Computed values

r²SCAN+SOC run on Rb4ThO4 (C2/m) finished: valence spin splitting = 0.00 meV, valence spin splitting coefficient α = 0.00 eV Å, conduction spin splitting = 0.00 meV, conduction spin splitting coefficient α = 0.00 eV Å
HSE06 run on CaNpBr6 (C2/m) finished: computed least direct gap = 3.00 eV